compound, symmetry, case, method, remark, result
BaCrS2, P4/nmm, (001) in-plane biaxial strain of +3%, LDA, -, density of states N(E) averaged over approximately E_F ± 0.2 eV 0.205 states/eV per atom; spin polarisation in the vicinity of the Fermi level 39.66 %; highest spin moment of any atom 3.068 μ_B; magnetocrystalline anisotropy per atom (positive favours an easy axis over an easy plane) 0.065 meV/atom; uniaxial magnetocrystalline anisotropy constant K_u (positive for easy axis) 0.450 MJ/m³; orbital magnetic moment of the most magnetic element -0.031 μ_B
Zr6MnSn2, P-62m, -, SOGGA11, -, density of states N(E) averaged over approximately E_F ± 0.2 eV 1.138 states/eV per atom
LiBiO2, P4/nmm, -, HSE06+BSE, -, median optical transition energy 3.768 eV
C14 TiCr2, P6_3/mmc, (0001) in-plane biaxial strain of -2%, HISS, -, theoretical electronic band gap 0.00 eV
LiLaTe2, R-3m, -, RPA@r2SCAN, doubtful: it includes the strain energy of another functional's geometry, ΔE_f -1.52 eV per atom
elpasolite Cs2NaYBr6, Fm-3m, -, GLLB-SC, doubtful, directionally averaged hole effective mass (harmonic mean) 1.540 m₀
C6H10Cl4N4Sn, P-1, -, r2SCAN+D3(BJ), -, volume per atom 13.4 A^3/atom
HI3, P2_1/m, -, LDA, -, extinction coefficient k at 193 nm 1.079
In2Al3As4Sb, Imm2, -, PBEsol, -, "arithmetic mean of the Voigt and Reuss shear moduli 31.53 GPa; isotropic Young's modulus in the Voigt–Reuss–Hill (VRH) scheme 80.73 GPa; Poisson's ratio (Hill) 0.280; theoretical Vickers hardness (H_v, empirical model) 4.762 GPa; longitudinal acoustic velocity (polycrystalline average) 4.713 km/s"
Mg4Pt2PdAu, R-3m, -, HSE06, -, theoretical electronic band gap 0.00 eV
Ag8Al, C2/m, -, EAM (force field), without LO-TO splitting, highest optical phonon frequency at Γ 215 cm-1
Eu2Ni3, P-3m1, -, PBEsol, -, volume per atom 21.6 A^3/atom
rock salt niobium carbide, -, (110) in-plane biaxial strain of +0.8%, r2SCAN, -, density of states N(E) averaged over approximately E_F ± 0.2 eV 0.357 states/eV per atom; mean Fermi speed 8.308 10⁵ m/s; strain energy E_s 2.846 meV/atom; average of the two in-plane principal stresses (tension taken as positive) 5.070 GPa
In2SiO, I-42d, -, LDA, doubtful: it includes the strain energy of another functional's geometry, ΔE_f -0.48 eV per atom
SiTe2, Pa-3, +0.8% uniaxial strain along [111], PBEsol, -, volume per atom 25.3 A^3/atom
Zr3B4, Immm, -, SOGGA11, -, ΔE_f -0.84 eV per atom